DFT results

CrB-type niobium monoboride(100) surface, film thickness 9.8 Å | r2SCAN meta-GGA | work function: 4.01 eV [expt.: NbB (Cmcm): work function 3.58 eV (extrapolated to 0 K from linear high-temperature dependence)]
orthorhombic neptunium diantimonide(110) surface (Cmce, #64), film thickness 8.6 Å | DFT (PBEsol) | work function: 3.80 eV
rhombohedral AgCrTe2(10-10) surface (R-3m, #166), film thickness 4.5 Å | HSE06 hybrid DFT | work function: 5.13 eV
IrCo5Ni (I4mm), (100) surface, 3.8 Å film | DFT (PBEsol) | work function: 4.60 eV
FeGa6Y2, film, in (111) orientation,, approximately 15 Å thick, indexed in the unit cell of the ordered structure | r2SCAN meta-GGA | work function: 4.26 eV
tetragonal CuPtW(100) surface (P4/nmm, #129), film thickness 6.9 Å | r2SCAN+rVV10 | work function: 4.77 eV
Hf2Ti2N3 (C2/m), (001) surface, 5.1 Å film | r2SCAN meta-GGA | work function: 3.59 eV
NiAuSn4 (P21/c), (001) surface, 9.9 Å film | HSE06 hybrid DFT | work function: 4.38 eV